Simulation summary

crystal & space group & system & theory & remark & surface energy [J/m²] \\
\hline
Co$_{3}$W & #139 & (1 0 0) surface, 7.1 Å thin film & MACE-MPA-0 (machine-learned potential) & - & 3.0 \\
IrFeTiHf & #216 & (1 1 0) surface, 8.8 Å thin film & GGA-PBEsol & - & 2.1 \\
Ag$_{2}$LaMg & #194 & (10-10) surface, 4.2 Å thin film & PET-OMAD-S (machine-learned potential) & - & 1.1 \\
RhMg$_{2}$Ca$_{8}$ & #12 & (0 0 1) surface, 6.7 Å thin film & GGA-PBEsol & - & 0.5 \\
Ir$_{3}$Cr & #221 & (1 1 1) surface, 8.7 Å thin film & mBEEF & doubtful: it includes the strain energy of another functional's geometry & 2.7 \\
Ir2Si & Pnma & (001) surface, 3.8 Å film & r²SCAN & - & 2.3 \\
Ti$_{4}$TaC$_{5}$ & #87 & (0 0 1) surface, 6.5 Å thin film & r²SCAN & - & 1.8 \\
FeLaSi$_{2}$ & #63 & (0 0 1) surface, 10.0 Å thin film & MACE-MPA-0 (machine-learned potential) & - & 1.4 \\
WYC$_{2}$ & #62 & (1 1 0) surface, 5.8 Å thin film & r²SCAN & - & 2.4 \\
Ag$_{6}$Y$_{2}$Ca & #191 & (10-10) surface, 21.0 Å thin film & PET-OMat-S (machine-learned potential) & - & 0.9 \\
K$_{2}$N$_{2}$F & #12 & (0 1 0) surface, 5.7 Å thin film & r²SCAN & - & 0.3 \\
PdSc$_{2}$Si$_{2}$ & #127 & (1 0 0) surface, 9.5 Å thin film & GGA-PBEsol & - & 1.8 \\
RuCr$_{4}$ & #87 & (1 0 0) surface, 12.8 Å thin film & HSE06 & doubtful: it includes the strain energy of another functional's geometry & 3.2 \\
AlMn$_{3}$Nb$_{2}$ & #194 & (10-10) surface, 8.3 Å thin film & GGA-PBEsol & - & 3.1 \\
Hf2Zn2Ga & P4/mbm & (100) surface, 9.6 Å film & r²SCAN & - & 1.8 \\
NiVGe & #11 & (0 1 0) surface, 12.1 Å thin film & r²SCAN & - & 2.1 \\
CoAuO$_{2}$ & #166 & (11-20) surface, 10.0 Å thin film & HSE06 & doubtful: it includes the strain energy of another functional's geometry & 1.1 \\
WNbO$_{4}$ & #109 & (1 1 0) surface, 7.3 Å thin film & GGA-PBEsol & - & 1.4 \\
Al$_{8}$CuRh$_{2}$ & #12 & (0 1 0) surface, 6.8 Å thin film & GGA-PBEsol & - & 1.3 \\
ZnSr$_{2}$GeN & #11 & (0 1 0) surface, 9.4 Å thin film & OFR2 & doubtful: it includes the strain energy of another functional's geometry & 1.0 \\
Sr2NiGe & R3m & (11-20) surface, 8.4 Å film & r²SCAN & - & 0.7 \\
NbW$_{2}$TiO$_{8}$ & #65 & (1 0 0) surface, 10.1 Å thin film & HISS+SOC & doubtful: it includes the strain energy of another functional's geometry & 1.2 \\
MnPd3Ga2 & P4/mmm & (110) surface, 6.6 Å film & r²SCAN & - & 1.0 \\
Bi$_{2}$MgSr$_{2}$ & #36 & (1 0 0) surface, 9.7 Å thin film & PET-MAD-S 1.6 (machine-learned potential) & - & 0.8 \\